Simulation summary

| Compound | Symmetry | Case | Functional | Remark | Surface energy [J/m^2] |
|---|---|---|---|---|---|
| Ga2 Y1 Zn2(100) surface | No. 129 | 4.1 Å film | DFT-r2SCAN | - | 1.16 |
| YHg3 | P63/mmc | (0001) surface, 9.7 Å film | DFT-r2SCAN | - | 0.78 |
| Co1 Cu5 Y6(001) surface | No. 71 | 14.4 Å film | DFT-r2SCAN | - | 1.11 |
| Cd2 Hg1 S3(010) surface | No. 36 | 7.2 Å film | SevenNet-0+D3(BJ) (machine-learned potential) | - | 0.43 |
| Cu3Ge | P63/mmc | (10-11) surface, 12.2 Å film | PBEsol+D3(BJ) | doubtful: it includes the strain energy of another functional's geometry | 2.27 |
| Cd1 Cs2 Ge1 Te4(100) surface | No. 121 | 13.5 Å film | WC | doubtful: it includes the strain energy of another functional's geometry | 0.19 |
| Ru3Rh | Imm2 | (100) surface, 6.7 Å film | DFT-HSE06 | doubtful: it includes the strain energy of another functional's geometry | 3.45 |
| Na2LiPSe4 | I-4 | (100) surface, 3.6 Å film | r2SCAN+D3(BJ) | doubtful: it includes the strain energy of another functional's geometry | 0.38 |